Simulation summary

Task: estimate the r²SCAN result for trigonal Sr3Mn2WO9 (P-3m1).
Answer: m(Mn) 3.34 Bohr magnetons and m(W) 0.04 Bohr magnetons

Task: estimate the r²SCAN+rVV10 result for EuSb2F12 (C2).
Answer: m(Eu) 6.67 Bohr magnetons

Task: estimate the r²SCAN result for trigonal GdAl2Si2 (P-3m1).
Answer: m(Gd) 7.10 Bohr magnetons

Q: What does r²SCAN give for tetragonal Mg2Co2AgZn5 (P4/mbm)?
A: The m(Mg) is 0.00 Bohr magnetons.

Q: What does r²SCAN+rVV10 give for monoclinic Mn2Se3S (Pm)?
A: The m(S) is -0.10 Bohr magnetons.

Task: estimate the r²SCAN result for orthorhombic Zn2NiO4 (Imma).
Answer: m(Ni) 0.12 Bohr magnetons

Q: What does r²SCAN give for trigonal Mo3MnGa2C2 (P3m1)?
A: The m(Mn) is 2.50 Bohr magnetons.

Q: What does r²SCAN+rVV10 give for tetragonal BaCoSi (P4/nmm)?
A: The m(Ba) is 0.05 Bohr magnetons.